DFT results

threefold-coordinated Ga atom with one dangling bond and three N neighbours, near the interface between SiO2 and GaN(1-100), 0.7 Å into the GaN from interface 2, total charge +1, reaction: Ga-H + H on an anion → bare Ga + H2 by DFT (r2SCAN) (remark: one path at one site in one model; the reactants have a lower arrangement; not checked against measurements) => EIS relative to isolated DB⁰ + H2(g) + h⁺ at the GaN VBM -1.96 eV